{"formula": "a-Si₀.₆₄B₀.₃₆O₁.₈₂", "xc": "r2SCAN+rVV10", "remark": "a learned potential made the glass", "specific heat capacity in the harmonic approximation at 500 K [J/g·K]": 1.04, "specific heat capacity in the harmonic approximation at 600 K [J/g·K]": 1.12}
{"formula": "a-As₉Ge₁₁P₁₂Se₆₈", "xc": "r2SCAN+rVV10", "remark": "a learned potential made the glass", "specific heat capacity in the harmonic approximation at 500 K [J/g·K]": 0.337, "specific heat capacity in the harmonic approximation at 600 K [J/g·K]": 0.339}
{"formula": "a-As₂₆Ge₁₄S₆₀", "xc": "r2SCAN+rVV10", "remark": "a learned potential made the glass", "specific heat capacity in the harmonic approximation at 100 K [J/g·K]": 0.273, "specific heat capacity in the harmonic approximation at 150 K [J/g·K]": 0.355, "specific heat capacity in the harmonic approximation at 200 K [J/g·K]": 0.406, "specific heat capacity in the harmonic approximation at 250 K [J/g·K]": 0.437, "specific heat capacity in the harmonic approximation at room temperature [J/g·K]": 0.457, "specific heat capacity in the harmonic approximation at 400 K [J/g·K]": 0.478}
{"formula": "amorphous Si83Mg17 oxynitride with 67% N", "xc": "r2SCAN+rVV10", "remark": "a learned potential made the glass", "specific heat capacity in the harmonic approximation at 500 K [J/g·K]": 0.977, "specific heat capacity in the harmonic approximation at 600 K [J/g·K]": 1.04}